Calculated properties

With DFT-HSE06, we obtain for a N atom occupying an O lattice site (N(O)) in monoclinic zirconia (on the O site with 4 Zr neighbours at a mean 2.21 Å, net spin 1 μB at charge 0 and 0 μB at charge -1, in a metastable form at charge 0) (remark: one charge is never the lowest (negative U); such energies were too low in their lab check) a vertical emission energy for radiative electron capture at charge state 0 of 2.61 eV and a vertical photoionization energy for electron emission from charge state -1 of 4.93 eV.

Calculations on a HfS2-supported PtSSe layer (S-Pt-Se bottom to top) in the registry halfway between AbC AbC and AbC BcA (sites lettered from the bottom, anions in capitals, strained to a common lattice) with HSE06-D3(BJ) on r2SCAN+rVV10 geometries (remark: not checked against measurements) yield a potential step ΔV (upper minus lower vacuum) of 719.1 mV.

Calculations on an Al vacancy near the interface of pseudomorphic Al0.5Ga0.5N on GaN(0001) (4.1 Å into the Al0.5Ga0.5N from interface 1, the Ga face, (0001), of GaN against Al0.5Ga0.5N, at a site bonded to 4 N) with DFT-r2SCAN (remark: one site in one model; a metastable level in HSE06; the defect moves or rebonds away from this site; not converged with the cell's size; the same calculation in HSE06 missed its lab check) yield a (+3/+2) charge transition level above the VBM of GaN of 0.48 eV.

Calculations on Si3H8* → SiH3SiH2SiH2* + H* on W-precovered, Si-terminated tetragonal WSi2(112) (18.5 W/nm²) (1.24 nm² cell) with optB88-vdW//rev-vdW-DF2 (remark: the same calculation in rev-vdW-DF2 missed its lab check on clean surfaces' barriers; an adsorbate has partly split; an adsorbed state may be short-lived; the layer is metastable; no saddle, as the path falls straight to the products; a reactant or product has no intact minimum; further bonds break past the saddle) yield an energy of the highest point on the proposed reaction path with respect to the isolated adsorbed products of 0.20 eV.

With HSE06 ΔSCF on r2SCAN+rVV10 geometries, we obtain for a surface O atom (bonded to 2 Hf, and to Hf of the adsorbate; 2.2 Å below the adsorbate-free surface's top heavy atom) beside the adsorbed product of the step O-H* + O-Hf(NMe2)3* → (O)2Hf(NMe2)2* + HNMe2 (earlier: Hf(NMe2)4 binds at O-H and loses NMe2 as HNMe2) on amorphous HfO2 with 6.7 OH per nm² (coverage 0.84 per nm²) (remark: its lab check passed, but had no case like this; one small patch, and a learned potential made the glass; the product may have lower forms) an O 1s core ionization energy (relative to the vacuum level of the surface with no adsorbate, calibrated using one experimental peak) of 534.23 eV and an O 1s relative binding energy (substrate line set to zero) of -0.12 eV.

With RPBE, we obtain for a single Pd adatom at a close-packed step of Mo(110) (remark: the same calculation in r2SCAN+rVV10 missed its lab check on barriers) a diffusion barrier for hops on the terrace above the step of 0.405 eV, a migration barrier along the step bottom, by hopping of 0.269 eV, an E_hop for descent over the step (from the upper edge) of 0.652 eV, an Ehrlich–Schwoebel barrier for hopping (step-descent saddle energy minus terrace saddle energy) of 0.370 eV, a step-edge exchange barrier for downward transport, referenced to the adatom at the upper edge of 1.068 eV and an additional step-edge barrier for exchange descent, taken as descent saddle energy minus terrace saddle energy of 0.786 eV.

With DFT-PBEsol, we obtain for yttrium and hydrogen co-doped monoclinic ZrO2 (P21/c) with cation-site and anion-site dopant fractions of 3.12% and 1.56% respectively (stress-free, one quasi-random Zr31YO63H cell) a mean static relative permittivity at constant strain of 20.3, a lowest principal static dielectric constant at constant strain of 16.7, an intermediate principal component of the static permittivity tensor (clamped) of 21.2 and a largest principal static εr at constant strain of 22.9.

Calculations on an O atom (bonded to 2 In and 1 Ga; 3.40 Å from the defect) at an O vacancy (charge +2; the missing O was bonded to 2 In and 1 Ga; nearest metals Ga at 2.0 Å, In at 2.5 Å, In at 3.0 Å, In at 3.2 Å and Ga at 3.4 Å) in indium gallium oxide (amorphous, 3 In per 1 Ga) with DFT-r2SCAN (remark: such values missed their lab check; a learned potential made the glass; includes a lasting rearrangement of the glass) yield a ¹⁷O NMR quadrupolar coupling parameter C_Q of 5.53 MHz and an electric field gradient asymmetry parameter of 0.24.

Calculations on the recoil ejection of SiCl from the surface of Si(100)-(2×1), with one H on each dimer atom, then modified (H replaced by Cl: 1.7 per nm²) (kick along the outward normal to the group SiCl as a whole, which has 3 Si-Si bonds to the surface and whose Si lies 1.95 Å below the highest atom, 1.18 nm² cell at 0 K) with r2SCAN+rVV10 on r2SCAN geometries (remark: the same calculation in r2SCAN missed its lab check on differences between elements' cohesive energies) yield an unrelaxed removal energy of neutral SiCl (all atoms fixed) of 6.54 eV.

With r2SCAN+rVV10 + harmonic transition-state theory on rescaled r2SCAN geometries and vibrations, we obtain for C(i) migration in rhenium [P63/mmc, hexagonal] (in the fastest direction, within the (001) plane) (remark: the same calculation in r2SCAN missed its lab check on diffusivities) a log10 of the diffusion coefficient in m²/s at 100 °C of -39.6, a log10 of the diffusion coefficient in m²/s at 400 °C of -24.5, a log10 of the diffusion coefficient in m²/s at 800 °C of -17.5, an activation energy for diffusion from the Arrhenius slope at 400 °C of 2.51 eV and a common logarithm of the diffusion frequency factor D₀ in m²/s at 400 °C of -5.7.

Calculations on an adatom of vanadium on free-standing monolayer 2H-MoS2 with DFT-HSE06 (remark: a charge is only barely stable; such values missed their lab check) yield a (+2/+1) thermodynamic transition level above the valence band edge of 0.10 eV, a (+2/+1) thermodynamic transition level below the conduction band edge of 2.12 eV and an ε(+2/+1) vs. vacuum of -6.28 eV.

Calculations on La,V-codoped polar orthorhombic HfO2 (Pca2₁) with 3.12% La and 3.12% V on the cation sites (stress-free, one quasi-random Hf30LaVO64 cell, single domain, axis 1 the long one and 3 along the polarization as counted from fluorite) with r2SCAN+rVV10 yield an e33^clamped-ion of 0.62 C m⁻², an ion-relaxation contribution to e33 of -2.40 C m⁻² and a clamped-ion elastic stiffness C33 of 448 GPa.

With DFT-r2SCAN, we obtain for the F–C complex (F(C)–C(Si)) in 4H-silicon carbide (on the hexagonal site of Si and the quasi-cubic site of C, net spin 1 μB at charge 0 and 0 μB at charge -1) (remark: such values missed their lab check) a Franck–Condon relaxation energy in charge state 0 after a vertical transition from charge state -1 of 0.62 eV, a dimensionless Huang–Rhys coupling constant S for the defect relaxing in charge state 0 from its charge -1 geometry of 9.6, an effective phonon frequency ħΩ for charge state 0 in the 0/-1 configuration coordinate diagram of 59 meV, a Franck–Condon relaxation energy in charge state -1 after a vertical transition from charge state 0 of 0.34 eV, a dimensionless Huang–Rhys coupling constant S for the defect relaxing in charge state -1 from its charge 0 geometry of 6.3 and an effective phonon frequency ħΩ for charge state -1 in the 0/-1 configuration coordinate diagram of 46 meV.

With rev-vdW-DF2 on r2SCAN+rVV10 geometries, we obtain for one Ne atom in ZrSiO4 (amorphous) (remark: not checked against measurements; a learned potential made the glass) an E_sol (most stable site, vs. free gas, < 0 if bound, median of 5 cells) of 0.05 eV.

Calculations on the first activated complex formed when an aqueous HF2⁻ ion breaks the silicon–oxygen bond of the SiO2 model compound Si(OSiH3)(OH)2-OSiH3 (1 further explicit water, etchant at 1 mol/L, associative path; at this point: Si-F forms) with ωB97M-V/SMD//B3LYP-D4 yield a Wiberg bond order (WBO) of the silicon–oxygen bond to the leaving group of 0.68, a partial charge on the central Si from IAO population analysis of 1.90 e, an IAO charge on the leaving O of -1.02 e and a Wiberg bond order (WBO) of the forming silicon–fluorine bond of 0.26.

With DD-PBE0 on HSE06 geometries, we obtain for Ti on Al's site in wurtzite AlN [P63mc] (charge 0, spin 1/2, about Cs symmetry, nucleus: Al with 4 N at 1.88 to 1.90 Å, 3.16 Å from the atom with the most spin, mean of 2 alike) (remark: the isotropic part lacks core polarization) a ²⁷Al isotropic hyperfine coupling constant of 8.72 MHz and a b(²⁷Al) = (A∥ − A_iso)/2 of 0.92 MHz.

With RPBE on r2SCAN+rVV10 geometries, we obtain for (0001)-oriented wurtzite Al0.67Sc0.33N between shorted (111)-oriented platinum electrodes (8 cation planes thick, ordered alloy with zigzag chains of the rarer cation, fcc Pt strained to fit the film, abrupt single-domain model, with Ga in place of all the outermost cations at its top interface, polarized toward the top interface) (remark: the same calculation in HSE06 missed its lab check) an n-type Schottky barrier with polarisation pointing away from the interface of 1.58 eV, an electron Schottky barrier height with polarization pointing toward the interface of 2.02 eV, a p-type Schottky barrier with polarisation pointing away from the interface of 1.37 eV and a Φp (P pointing toward the interface) of 0.93 eV.

With PBEsol ΔSCF on r2SCAN+rVV10 geometries, we obtain for a C atom (in C2H6Al; bonded to 3 H and Al) of the adsorbed product of the step AlMe3 → AlMe2* + Me* on Pd(111) (clean surface) (coverage 0.95 per nm²) (remark: its lab check passed, but had no case like this; the product may have lower forms) a binding energy of the C 1s photoemission line (zero at the Fermi level, calibrated using one measured line) of 283.32 eV.

With HSE06 on r2SCAN geometries, we obtain for an O atom (bonded to 3 Ga at 1.89 to 1.98 Å) in indium gallium oxide (amorphous, 1 In per 1 Ga) (defect-free, quenched sample 7) (remark: such values missed their lab check; a learned potential made the glass) a ¹⁷O NMR quadrupolar coupling parameter C_Q of 6.25 MHz.

Calculations on SiCl4* dissociation into SiCl3* and Cl* on Si-terminated NbSi2(10-12) with 16.3 preadsorbed F atoms per nm² (1.53 nm² cell) with harmonic transition-state theory on rev-vdW-DF2 (remark: this method missed its lab check on clean surfaces' barriers; the layer has a lower arrangement that the search missed; the barrier may be too high, as the path starts above the reactants' lowest state; the surface itself rearranges; counts from the reactant's rearranged layer; the top may be too high, as its layer is in a higher form than the reactant's; may include a further rebuilding of the surface; may be too fast, as any rise to the separated fragments isn't counted) yield a log₁₀ of the reaction probability per gas-surface collision at 300 °C, without blocking by the layer of -31.5.

Calculations on the reaction (CH3)3CNH2* → CH3C(CH2)(CH3)NH2* + H* on Ir(111) precovered with 1.9 hfac per nm² (1.61 nm² cell, hfac: hexafluoroacetylacetonate) with harmonic transition-state theory on rev-vdW-DF2 (remark: this method missed its lab check on clean surfaces' barriers; may be too fast, as any rise to the separated fragments isn't counted) yield a log10(k1/s⁻¹), forward step, T = 200 °C of 7.3, a log10(k1/s⁻¹), forward step, T = 300 °C of 8.2 and a log10(k1/s⁻¹), forward step, T = 400 °C of 8.8.

With RPBE//rev-vdW-DF2, we obtain for SiHCl2 adsorbed on the Co/Si-terminated (100) surface of CoSi precovered with 0.6 iPr-dad per nm² (1.56 nm² cell, iPr-dad: 1,4-diisopropyl-1,4-diazabutadiene) (remark: the same calculation in rev-vdW-DF2 missed its lab check on clean surfaces; the clean surface's cell may differ in width) a ΔE_ads relative to the clean surface (positive = weaker adsorption) of 0.10 eV.

With dielectric-dependent range-separated hybrid r2SCAN, we obtain for substitutional vanadium at the Zr site in free-standing monolayer 1T-ZrSe2 (remark: depends on the cell's size; a charge is only barely stable; such values missed their lab check) a (+2/0) thermodynamic transition level above the valence band edge of 0.03 eV, a (+2/0) thermodynamic transition level below the conduction band edge of 1.79 eV and an ε(+2/0) vs. vacuum of -6.46 eV.

Calculations on a Ga atom (neighbours O at 1.79, 1.84, 1.88 and 1.90 Å; nearest metal Zn at 2.89 Å; 2.29 Å from the defect) at interstitial H (charge +1; as a hydroxyl; nearest metals Ga at 2.3 Å, Zn at 2.4 Å, Ga at 2.5 Å, Ga at 2.5 Å and Zn at 2.6 Å) in gallium zinc oxide (amorphous, 2 Ga per 1 Zn) with HSE06 on r2SCAN geometries (remark: such values missed their lab check; a learned potential made the glass; the sign means little, as η is near 1) yield a ⁷¹Ga quadrupolar coupling constant C_Q of 16.6 MHz and an electric field gradient asymmetry parameter of 0.91.

Calculations on gaseous Zr(OtBu) (name: (tert-butoxo)zirconium) with binary-encounter-Bethe (BEB) theory on G0W0 levels//ωB97X-D3(BJ) (remark: not checked against measurements) yield a peak electron-impact total ionization cross section (TICS) of 20.4 Å² and an electron ionization (EI) cross-section peak energy of 65 eV.

With HSE06 on r2SCAN geometries, we obtain for a Ga atom (bonded to 4 O at 1.83 to 1.88 Å) in indium gallium oxide (amorphous, 1 In per 2 Ga) (defect-free, quenched sample 6) (remark: such values missed their lab check; a learned potential made the glass) a ⁷¹Ga quadrupolar coupling constant C_Q of 27.3 MHz.

With ωB97M-V//r2SCAN+rVV10, we obtain for MoCl5 adsorbed on fluorinated bixbyite Y2O3(111), with 3.1 bridging F per nm² (coverage 0.52 per nm², intact) (remark: not checked against measurements) an E_ads (negative for stable adsorption) of -3.48 eV.

Calculations on an extra Ge atom in phosphosilicate glass with one P to eight Si (mean over cells' lowest sites) with PBEsol on r2SCAN geometries (remark: not checked against measurements; the glass is a bond-switching model; inside a band) yield a (+3/+2) thermodynamic transition level above the valence band edge of -1.39 eV.

With DFT (LDA), we obtain for a (110) superlattice of perovskite BaTiO3 and BaZrO3 (2 and 2 cation planes in turn, stress-free, space group Pma2, pseudocubic axes a ≤ b) (remark: not checked against measurements) a unit cell parameter a of 4.028 Å, a b-axis lattice constant of 4.028 Å, a c of 4.115 Å, a Vf.u. of 66.78 Å³, a mean metal–anion–metal bridging angle between octahedra of 175.6 ° and a maximum deviation of the cell angles from 90° of 0.1 °.

With DFT-r2SCAN, we obtain for the La–Ge complex (La(Al)–Ge(Al)) in alpha-alumina (charge +1, atom: O with 2 Al at 1.85 to 1.90 Å, 1 Ge at 1.93 Å and 1 La at 2.53 Å, 1.9 Å from the defect) a ground-state Bader charge of O of -1.52 e and a change in O Bader charge relative to the perfect crystal of 0.16 e.

With DFT-r2SCAN, we obtain for a F atom occupying an O lattice site (F(O)) in wurtzite beryllium oxide (net spin 0 μB at charge +1 and 1 μB at charge 0) (remark: one charge is never the lowest (negative U); such values missed their lab check) a Franck–Condon relaxation energy in charge state +1 after a vertical transition from charge state 0 of 2.74 eV, a dimensionless Huang–Rhys coupling constant S for the defect relaxing in charge state +1 from its charge 0 geometry of 46, an effective phonon frequency ħΩ for charge state +1 in the +1/0 configuration coordinate diagram of 55 meV, an effective phonon frequency ħΩ for charge state 0 in the +1/0 configuration coordinate diagram of 53 meV and a free-to-bound emission linewidth at 0 K (hole capture in charge state 0) of 0.96 eV.

With harmonic transition-state theory on r2SCAN+rVV10//rev-vdW-DF2, we obtain for the step CH3CH2OH* → CH2CH2OH* + H* on p-cymene-precovered Ru(0001) (0.6 p-cymene/nm²) (1.59 nm² cell, cymene: p-cymene) (remark: the same calculation in rev-vdW-DF2 missed its lab check on clean surfaces' barriers; any barrier to entering the layer is left out) a log₁₀ of the reaction probability per gas-surface collision at 300 °C, without blocking by the layer of -1.5.